RhPd2Al4 [Cmmm] / r²SCAN / Rh 4d PDOS at E_F (states/eV/Rh atom): 0.32 / Pd 4d PDOS at E_F (states/eV/Pd atom): 0.16 / Al 3p PDOS at E_F (states/eV/Al atom): 0.25
Ni14IrPt [Amm2] / r²SCAN / NN Ni–Ni separation: 2.45 Å / Ni–Ir nearest-neighbor distance: 2.50 Å / Ni–Pt nearest-neighbor distance: 2.50 Å
Li2Al2SeS3 [C2] / r²SCAN / elastic tensor component C44: 28.9 GPa / elastic tensor component C55: 20.2 GPa / elastic tensor component C66: 34.4 GPa / elastic tensor component C15: -12.3 GPa / elastic tensor component C25: 5.7 GPa / elastic tensor component C35: 9.2 GPa
La6ScSe8 [Fm-3m] / r2SCAN+rVV10 / Sc–Se nearest-neighbor distance: 2.81 Å / La–Se nearest-neighbor distance: 3.01 Å
Am2Bi [I4/mmm] / r2SCAN+rVV10 / electronic density of states at the Fermi level N(E_F): 0.55 per eV per atom
Y6Ni2N [P21/c] / r²SCAN / mean atoms-in-molecules (AIM) charge on Y: 1.29 e / mean atoms-in-molecules (AIM) charge on Ni: -2.65 e / mean atoms-in-molecules (AIM) charge on N: -2.04 e
LiYMg2S4 [P2/m] / r²SCAN / conduction-band density-of-states effective mass: 0.83 m_e / effective density of states in the conduction band at 300 K: 1.9e+19 per cm³ / ΔE to next CB: 2.01 eV / m_h*: 0.94 m_e / valence band DOS mass: 1.2 m_e / N_v at 300 K: 3.4e+19 per cm³
Ta2O5 [Pbam] / r²SCAN / mean atoms-in-molecules (AIM) charge on Ta: 3.00 e / mean atoms-in-molecules (AIM) charge on O: -1.20 e